{"formula": "low-density amorphous InGaZnO4 (5.24 g/cm³)", "case": "In atom (bonded to 6 O; 3.51 Å from the defect) at interstitial H (charge +1; as a hydroxyl; nearest metals Ga at 2.3 Å, Zn at 2.6 Å, Zn at 2.8 Å, Ga at 3.3 Å and In at 3.5 Å)", "xc": "LAK on r2SCAN geometries", "remark": "such values missed their lab check, which had only other elements; a learned potential made the glass", "quadrupole coupling C_Q of ¹¹⁵In [MHz]": 234}